Calculated properties

monoclinic ZrO2, complex of H at an interstitial site and a N-on-O substitution (H(i)–N(O)), charge -1, spin 1/2, on the O site with 3 Zr at a mean 2.09 Å, about C1 symmetry, nucleus: Zr with 6 O at 2.13 to 2.28 Å, 1 N at 2.17 Å and 1 H at 2.41 Å, with the most spin | r2SCAN on HSE06 geometries (remark: hardly checked against measurements for such a metal; this charge is never the stable one; the orbital term is left out, and may be large; the isotropic part lacks core polarization; in a test radical the isotropic part was over 25% off the all-electron value) | axial ⁹¹Zr hyperfine coupling b (A∥ = a + 2b) -6.76 MHz
HfZrO4 (space group Pc), Ge on Hf's site, polar orthorhombic phase, Hf and Zr in alternate (001) planes, charge -1, spin 1/2, about C1 symmetry, nucleus: Zr with 7 O at 2.06 to 2.29 Å, 3.45 Å from the atom with the most spin | DD-PBE0 on HSE06 geometries (remark: this charge is never the stable one; the isotropic part lacks core polarization) | axial ⁹¹Zr hyperfine coupling b (A∥ = a + 2b) -0.72 MHz